DFT results

The (11-21) surface of Y3Pd2In3 [P-62m] was studied in r2SCAN, where its r²SCAN ΔE_ads(H) equals -0.717 eV, its r²SCAN adsorption energy of CO equals -1.38 eV and its r2SCAN adsorption energy of H relative to that of CO equals 0.67 eV.
Within r2SCAN, a (0001)-oriented rhombohedral hafnium zirconium carbide Hf2ZrC2 surface [No. 166] is found to have a r²SCAN ΔE_ads(H) of -1.57 eV.
Within r2SCAN, a (115)-oriented tetragonal intermetallic Ni15Cu4Ga surface [No. 123] is found to have a r²SCAN ΔE_ads(H) of -0.73 eV, a r²SCAN ΔE_ads(Cl) of -1.55 eV and a difference in adsorption energies (H minus Cl) at the r²SCAN level of 0.82 eV.
The (111) surface of Ni [Fm-3m] (slab: large) was studied in r2SCAN, where its r²SCAN ΔE_ads(H) equals -0.507 eV, its r²SCAN adsorption energy of CO equals -1.76 eV and its r2SCAN adsorption energy of H relative to that of CO equals 1.26 eV.
a (001)-oriented tetragonal intermetallic Mn2Fe5Al surface [No. 139] was studied in r2SCAN, where its r²SCAN ΔE_ads(H) equals -0.976 eV.
a (001)-oriented tetragonal intermetallic Ti3Re2Pt surface [No. 123] was studied in r2SCAN, where its r²SCAN ΔE_ads(H) equals -0.728 eV.